Simulation summary

When Ag vacancy in Ag4CdSi2S7 (Cc) (site 4a at 0.22 0.3 0.08, in the growth that favours it most) is calculated with r2SCAN with HSE06 band edges (remark: further charges may be stable), the formation energy with Fermi level at valence band top (charge +1) is 0.80 eV and the formation energy with Fermi level at valence band top (charge -1) is 1.15 eV.